Computed values

We ran GAM on Ba8 Bi4 Ca1 N4 Sr3 (I4/mmm, tetragonal) and found that its E_form is -0.40 eV atom⁻¹. When Ag1 Au2 Ge1 (Cmcm, orthorhombic) is calculated with r2SCAN-L (remark: doubtful: it includes the strain energy of another functional's geometry), the E_form is 0.12 eV atom⁻¹. When Cr1 Cs4 S4 (I4̄2m, tetragonal) is calculated with PET-OMat-S (machine-learned potential), the E_form is -1.03 eV atom⁻¹. We ran r2SCAN+SOC on Br2 Cs1 I1 (R3̄m, rhombohedral) (remark: doubtful: it includes the strain energy of another functional's geometry) and found that its E_form is -1.27 eV atom⁻¹. We ran LDA on Ni4 Rh1 (I4/m, tetragonal) (remark: doubtful: it includes the strain energy of another functional's geometry) and found that its E_form is 0.03 eV atom⁻¹. When Al3 Mo1 Ru4 (I4/mmm, tetragonal) is calculated with r2SCAN+SOC (remark: doubtful: it includes the strain energy of another functional's geometry), the E_form is -0.63 eV atom⁻¹. We ran LDA on Al4 Ni1 Pt2 (R3̄m, rhombohedral) (remark: doubtful: it includes the strain energy of another functional's geometry) and found that its E_form is -0.91 eV atom⁻¹. When Ba1 Hf1 O8 V2 (P3̄m1, trigonal) is calculated with PBEsol, the E_form is -2.91 eV atom⁻¹. When Au7In2Ga2 (C2/m) is calculated with r2SCAN (remark: doubtful: it relaxed to a cell whose proportions differ from the given one's by over 8%), the E_form is -0.17 eV atom⁻¹. When Au1 C2 K1 (P4/mmm, tetragonal) is calculated with PBEsol, the E_form is 0.25 eV atom⁻¹. When C1 Hf2 N2 V1 (P3m1, trigonal) is calculated with PBEsol, the E_form is -1.37 eV atom⁻¹. We ran MACE-MPA-0 (machine-learned potential) on CaRuGa2 (Pnma) and found that its E_form is -0.46 eV atom⁻¹. When BeCd3S4 (I-42m) is calculated with r2SCAN, the E_form is -0.90 eV atom⁻¹. We ran LDA on Ca3 N6 W2 (I4/mmm, tetragonal) (remark: doubtful: it includes the strain energy of another functional's geometry) and found that its E_form is -1.50 eV atom⁻¹. When Al2 O6 Pb1 Sn1 (Amm2, orthorhombic) is calculated with HSE06 (remark: doubtful: it includes the strain energy of another functional's geometry), the E_form is -2.10 eV atom⁻¹. When Ca3 In4 Ni4 (I4̄3m, cubic) is calculated with r2SCAN, the E_form is -0.36 eV atom⁻¹. When Ru3 Sc1 Sn2 (P3̄m1, trigonal) is calculated with BEEF-vdW (remark: doubtful: it includes the strain energy of another functional's geometry), the E_form is -0.40 eV atom⁻¹. We ran PBEsol on C1 Ge1 Si5 Sn1 (I4̄, tetragonal) and found that its E_form is 0.11 eV atom⁻¹. When In4Se3S (P2/m) is calculated with r2SCAN+rVV10 (remark: doubtful: it includes the strain energy of another functional's geometry), the E_form is -0.67 eV atom⁻¹. We ran SevenNet-l3i5 (machine-learned potential) on Cd2Zn8Se3S5Te2 (C2) and found that its E_form is -0.66 eV atom⁻¹. We ran HSE06 on In4AlSb5 (I-4m2) and found that its E_form is -0.23 eV atom⁻¹. When NaInSe2 (R-3m) is calculated with r2SCAN, the E_form is -1.01 eV atom⁻¹. We ran r2SCAN+rVV10 on Co5 Ir1 Nb2 (I4/mmm, tetragonal) and found that its E_form is -0.10 eV atom⁻¹. We ran rev-vdW-DF2 on Al1 Sc1 Zr2 (P4/mmm, tetragonal) (remark: doubtful: it includes the strain energy of another functional's geometry) and found that its E_form is -0.30 eV atom⁻¹. We ran SCAN+rVV10 on Ca5 Pd4 Rh1 (P4/mmm, tetragonal) (remark: doubtful: it includes the strain energy of another functional's geometry) and found that its E_form is -0.60 eV atom⁻¹. When Hf2 Ru1 (P4/mmm, tetragonal) is calculated with vdW-DF3-opt1 (remark: doubtful: it includes the strain energy of another functional's geometry), the E_form is -0.51 eV atom⁻¹. We ran PBEsol on Pd1 Pt1 Ti2 (C2/m, monoclinic) and found that its E_form is -0.77 eV atom⁻¹. When Ba2 Ge1 La2 Si3 (Cm, monoclinic) is calculated with HSE06, the E_form is -0.69 eV atom⁻¹. When Ga1 In1 S1 Se1 (Pmn2₁, orthorhombic) is calculated with PET-MAD-S 1.6+D3(BJ) (machine-learned potential), the E_form is -0.67 eV atom⁻¹. When Ge1 S2 Se4 Sn2 (C2/m, monoclinic) is calculated with r2SCAN+D3(BJ)-ATM, the E_form is -0.38 eV atom⁻¹. We ran r2SCAN-L on Al12 Co2 Ni1 (C2/m, monoclinic) (remark: doubtful: it includes the strain energy of another functional's geometry) and found that its E_form is -0.19 eV atom⁻¹. We ran optPBE-vdW on Al2 Ga3 P3 Sb2 (R3m, rhombohedral) (remark: doubtful: it includes the strain energy of another functional's geometry) and found that its E_form is -0.32 eV atom⁻¹.